Computed values

Formula, System, Functional, Remark, log10(k/s⁻¹) from the adsorbed state at 250 °C
"methylated amorphous SiO2 (a model of SiOCH), with 2.8 Si-CH3 and 1.4 OH per nm²", "reaction O-H* + RuCp2 → O-Ru(C5H5)* + CpH (RuCp2 = bis(cyclopentadienyl)ruthenium) at a full inhibitor layer of butylphosphonic acid (bound by BuPO3H2 + OH* → PC4H10O3* + H2O; 0.7 per nm²), 1.45 nm² cell, gas at 10 Pa", transition-state theory on rev-vdW-DF2//r2SCAN+rVV10, not checked against measurements; one patch of a glass that a learned potential made; the slab may have a lower form; with estimated vibrations, -10.1